r²SCAN+rVV10 run on a-SiO2 (4.1 OH/nm²), band of the antisymmetric Si-O stretch of O bonded to two Si (mixed with the O-C stretch of CH3 bonded to O; one mode per cell) at the reacting site after the step O-H* + Si(nPr)(OMe)3 → O-Si(OMe)3* + C3H8, lateral cell size 1.5 nm² (remark: one small patch, and a learned potential made the glass; the product may have lower forms) finished: average length of the bonds undergoing the stretching vibration = 1.615 angstrom, longitudinal Cartesian force constant between the bonded atoms = 26.3 eV/Å², contribution of the assigned motion to the band = 75 %
r²SCAN+rVV10 run on Si(100)-(2×1)-H phase with all dimers doubly occupied as H–Si–Si–H, band of the C-C stretch of CH3 bonded to C (mixed with the rock of CH3 bonded to C; the 2nd highest in wavenumber of 3 such; one mode per cell) at the reacting site after the step Si-H* + Mo(NtBu)2(NMe2)2 → Si-Mo(NtBu)2(NMe2)* + HNMe2, lateral cell size 1.2 nm² (remark: the product may have lower forms) finished: average length of the bonds undergoing the stretching vibration = 1.533 angstrom, longitudinal Cartesian force constant between the bonded atoms = 15.8 eV/Å², contribution of the assigned motion to the band = 48 %
GGA-PBEsol run on (0001) face of beta-Si3N4 carrying 6.0 NH2 sites and 6.0 NH sites per nm², band of the symmetric N-H stretch of weakly hydrogen-bonded NH2 bonded to Hf and Si (2 modes per cell) at the reacting site after the step N-HfCl3* + N2H4 → N-HfCl2(NHNH2)* + HCl (earlier: HfCl4 binds at N-H and loses Cl as HCl), lateral cell size 1.5 nm² (remark: the product may have lower forms) finished: average length of the bonds undergoing the stretching vibration = 1.030 angstrom
GGA-PBEsol run on a-InGaZnO4 (6.9 OH/nm²), band of the O-H stretch of OH bonded to two Zn (one mode per cell) at the reacting site after the step O-H* + O-SiH2(NEt2)* → (O)2SiH2* + HNEt2 (earlier: SiH2(NEt2)2 binds at O-H and loses NEt2 as HNEt2), lateral cell size 1.2 nm² (remark: one small patch, and a learned potential made the glass; the product may have lower forms) finished: average length of the bonds undergoing the stretching vibration = 0.975 angstrom
GGA-PBEsol run on bare Ru(0001), band of the symmetric W-C stretch of C bonded to O and W (one mode per cell) at the reacting site after the step W(CO)6 → W(CO)5* + CO*, 1.0 nm² cell (remark: the product may have lower forms) finished: average length of the bonds undergoing the stretching vibration = 2.019 angstrom
r²SCAN+rVV10 run on clean (111) surface of copper, band of the symmetric Ru-C stretch of CH bonded to two C and Ru (one mode per cell) at the reacting site after the step RuCp2 → Ru(C5H5)* + C5H5*, lateral cell size 0.9 nm² (remark: the product may have lower forms) finished: average length of the bonds undergoing the stretching vibration = 2.157 angstrom, longitudinal Cartesian force constant between the bonded atoms = 6.7 eV/Å²
GGA-PBEsol run on hydroxyl-terminated monoclinic HfO2(-111) with 2.3 terminal and 2.3 bridged OH per nm², band of the O-H stretch of hydrogen-bonded OH bonded to two Hf (the higher in wavenumber of 2 such; one mode per cell) at the reacting site after the step O-H* + MoF6 → O-MoF5* + HF, lateral cell size 1.3 nm² (remark: other bonds also changed, which the equation doesn't show; the product may have lower forms) finished: average length of the bonds undergoing the stretching vibration = 0.980 angstrom
r²SCAN+rVV10 run on bare Rh(111), band of the antisymmetric Rh-N stretch of NH bonded to N and two Rh (one mode per cell) at the reacting site after the step N2H4 → NHNH2* + H* (N2H4 dissociates at a bond to H), 1.0 nm² cell (remark: the product may have lower forms) finished: average length of the bonds undergoing the stretching vibration = 2.062 angstrom, longitudinal Cartesian force constant between the bonded atoms = 6.7 eV/Å², contribution of the assigned motion to the band = 66 %
r²SCAN+rVV10 run on Ir(111) with fcc-site O at one-quarter-monolayer coverage in a (2×2) arrangement, band of the Ir-C stretch of CH2 bonded to C and Ir (one mode per cell) at the reacting site after the step Ru(EtCp)2 → C14H17Ru* + H* (Ru(EtCp)2 dissociates at a C-H bond of an ethyl's CH3), lateral cell size 1.0 nm² (remark: the product may have lower forms) finished: average length of the bonds undergoing the stretching vibration = 2.120 angstrom, longitudinal Cartesian force constant between the bonded atoms = 6.4 eV/Å², contribution of the assigned motion to the band = 51 %